Within r2SCAN+rVV10, the reaction AsH3(g) + H* → AsH2* + H2(g) (exchange with a surface group; the two bonds swap partners) at a surface Ge atom next to Si on Si(001) surface with a 2×1 surface unit cell and H termination (surface cell area 2.36 nm²) is found to have a new As-Ge bond length in the product of 2.44 Å.